an N vacancy with added H near the interface of Si3N4 on Si(001), 3.7 Å into the amorphous Si3N4 from interface 1 | r2SCAN (remark: one site in one model; shallow levels aren't counted) | stable charge state throughout the Si band gap: 0.00 e
a Si dangling bond (backed by three Si) with added O near the interface of HfO2 on Si(001), 0.7 Å into the Si from interface 2, the lower (001) face of Si against HfO2 | r2SCAN (remark: one site in one model; shallow levels aren't counted; a lower structure may be missing; the passivant also bonds to other atoms) | stable charge state throughout the Si band gap: -1 e
oxygen vacancy (V_O) in the vicinity of the Al2O3/Si(001) interface, 1.0 Å into amorphous Al2O3 from interface 2, the lower Si(001) face against Al2O3, site bonded to 2 Al + 1 Si | HISS (remark: one site in one model; shallow levels aren't counted; a nearby site is lower; a lower state of another sort isn't counted) | stable charge state throughout the Si band gap: 0.00 e
O vacancy near the SiO2/Si(001) interface (model 2), 5.2 angstroms inside the SiO2 (amorphous) from interface 1 | HSE06 (remark: one site in one model; shallow levels aren't counted) | stable charge state throughout the Si band gap: 0.00 e
an O vacancy near the interface of Si4O5N2 on Si(001), 1.5 Å into the amorphous Si4O5N2 from interface 1 | HSE06 (remark: one site in one model; shallow levels aren't counted) | stable charge state throughout the Si band gap: 0.00 e
oxygen vacancy (V_O) in the vicinity of the HfSiO4/Si(001) interface, 4.4 Å into amorphous HfSiO4 from interface 2, the lower Si(001) face against HfSiO4, site bonded to 1 Hf + 2 Si | HISS (remark: one site in one model; shallow levels aren't counted; includes a wider rearrangement of the stack) | stable charge state throughout the Si band gap: 0.00 e
B on the dangling-bond Si site of N_2O≡Si•, near the Si2N2O-on-Si(001) interface, 3.4 angstroms inside the Si2N2O (amorphous) from interface 2 | r2SCAN (remark: one site in one model; shallow levels aren't counted) | stable charge state throughout the Si band gap: 0.00 e
Zr on Si's site near the interface of Hf0.5Zr0.5O2/SiO2 on Si(001), 0.4 Å into amorphous SiO2 from interface 3 (second SiO2/Hf0.5Zr0.5O2 interface), site bonded to 4 O | TASK (remark: one site in one model; shallow levels aren't counted) | stable charge state throughout the Si band gap: 0.00 e